Simulation summary

Within HSE06, YTaRu4Ge2 (P4/mmm, tetragonal) is found to have a theoretical bandgap energy of 0.3 eV. MgIr2Ga2 (P-3m1) was studied in r²SCAN+rVV10, where its theoretical bandgap energy equals 0.0 eV. ordered CsHg0.75Zn0.25In0.5Al0.5Te3 (C2/c, monoclinic) was studied in r²SCAN, where its theoretical bandgap energy equals 1.6 eV. Within r²SCAN+rVV10, HfW2O8 (Cmmm, orthorhombic) is found to have a theoretical bandgap energy of 0.0 eV. wurtsalt ZnZrN2 (P3m1, trigonal) was studied in DD-RSH-CAM with spin-orbit coupling, where its theoretical bandgap energy equals 3.4 eV. Within HSEsol, KVWO6 (Cc, monoclinic) is found to have a theoretical bandgap energy of 3.7 eV. WOsGe (F-43m) was studied in HSE06, where its theoretical bandgap energy equals 0.2 eV. Within r²SCAN, LiGaTi2O6 (C2/m, monoclinic) is found to have a theoretical bandgap energy of 3.2 eV. Al2O2Se (Cmc21, orthorhombic) was studied in r²SCAN+rVV10, where its theoretical bandgap energy equals 2.5 eV. Within r²SCAN, LiZnSiB6 (Cmce) is found to have a theoretical bandgap energy of 0.8 eV. CdGe7Te8 (R3m, rhombohedral) was studied in HSE06, where its theoretical bandgap energy equals 0.7 eV. Zr6RuOs2 (I4/mmm, tetragonal) was studied in r²SCAN, where its theoretical bandgap energy equals 0.0 eV. Within G0W0 with spin-orbit coupling, ZnBeVBO6 (C2, monoclinic) is found to have a theoretical bandgap energy of 4.7 eV. Within HSE06, AgScSe2 (Fd-3m, cubic) is found to have a theoretical bandgap energy of 2.0 eV. RbErO2 (R-3m, rhombohedral) was studied in r²SCAN0 (remark: 4f levels left out), where its theoretical bandgap energy equals 6.2 eV. Within r²SCAN+U, CeVO3 (Pnma) is found to have a theoretical bandgap energy of 0.8 eV. Within HSE06, Pt2SnO6 (P2/m) is found to have a theoretical bandgap energy of 3.2 eV. NaMgCdAlTe4 (I-4, tetragonal) was studied in HSE06, where its theoretical bandgap energy equals 2.5 eV. Within r²SCAN0, Rb3Ba2W2O8(AsO4) (P1) is found to have a theoretical bandgap energy of 6.3 eV. zircon-type YVO4 was studied in HSE06, where its theoretical bandgap energy equals 4.5 eV. Measurements on it find a band gap of 3.5 eV (host of activated phosphor). ZnPt2O5 (Pmn21) was studied in HSE06, where its theoretical bandgap energy equals 2.0 eV. KSr2Hg2V3O12 (I41/acd, tetragonal) was studied in r²SCAN, where its theoretical bandgap energy equals 2.5 eV. InN (Pa-3, cubic) was studied in r²SCAN, where its theoretical bandgap energy equals 0.0 eV. Experiment gives InN (P63mc) a band gap of 0.7 eV (approximate). Fe7Sn (Im-3m) was studied in r²SCAN, where its theoretical bandgap energy equals 0.0 eV.